Computed values

According to HISS, a neutral Mn antisite on the Ga site in hexagonal Mn4ZnGaC2 (P-6m2, hexagonal) (simulation box of 32 atoms) has a N(E) within ~0.4 eV of EF of 0.272 states/eV per atom, a spin polarisation of the electronic states near the Fermi level of -9.38 %, a net spin magnetisation per cell of 50.99 μB and a maximum spin magnetic moment on a single atom of 4.192 μB.

According to DFT-HSE06, Al replacing Hg in trigonal HgAs2 (P-3m1, trigonal) (doped with 11.1% aluminum) has a calculated E_gap (HOMO-LUMO) of 0.000 eV.

At the DFT-HSE06 level, a neutral O vacancy (next to 4 La) in La6IrO12 (R-3) (38-atom cell, from the pure elements) (remark: doubtful: it includes the strain energy of another functional's geometry) shows an energy of formation of 1.88 eV.

According to N12, a (001)-oriented surface of orthorhombic Ir2Si (Pnma, orthorhombic) (slab thickness = 3.8 Å) has a work function of 4.58 eV.

According to DFT (LDA), a (100)-oriented surface of orthorhombic AgPSe (Pnma, orthorhombic) (slab thickness = 6.1 Å) has a N(E) within ~0.2 eV of EF of 0.141 states/eV per atom.

According to DFT-HSE06, orthorhombic InAl2As3 (Pmn21, orthorhombic) has a formation energy per atom of -0.53 eV per atom.

According to HSE12, the (100) surface of SrO3 (Aea2) (17.6 Å film) has a calculated VBM–CBM gap of 4.81 eV.

According to optB88-vdW, a (110)-oriented surface of tetragonal Ti2NbRh3 (P4/mmm, tetragonal) (slab thickness = 8.2 Å) has a N(E) within ~0.2 eV of EF of 0.909 states/eV per atom.

According to DFT-r2SCAN, orthorhombic ZnGaNO (Pmc21, orthorhombic) has a formation energy per atom of -1.14 eV per atom.

According to WC, a (11-20)-oriented surface of rhombohedral Ag6Cu (R-3m, rhombohedral) (slab thickness = 4.3 Å) has a work function of 4.25 eV.

According to DFT-PBEsol, a (110)-oriented surface of cubic Ti3Ir (Fm-3m, cubic) (slab thickness = 4.4 Å) has a N(E) within ~0.2 eV of EF of 2.007 states/eV per atom.

At the mBEEF level, a freestanding sheet of monoclinic ordered GeSe0.75Te0.25 (P21/m, monoclinic) (2-layer) shows an ionisation energy of 4.95 eV.